Computed values

r2SCAN predicts that a Ga atom (bonded to 4 O; 2.96 Å from the defect) at an O vacancy (charge +2; the missing O was bonded to 2 In, 1 Ga and 1 Zn; nearest metals Zn at 2.2 Å, In at 2.5 Å, In at 2.6 Å, Ga at 3.0 Å and Ga at 3.3 Å) in low-density a-InGaZnO4 model with ρ = 5.53 g·cm⁻³ (remark: such values missed their lab check; a learned potential made the glass; includes a lasting rearrangement of the glass; the sign means little, as η is near 1) has a C_Q (e²qQ/h) of ⁷¹Ga of 12.7 MHz and an asymmetry parameter of the nuclear quadrupole interaction of 0.92.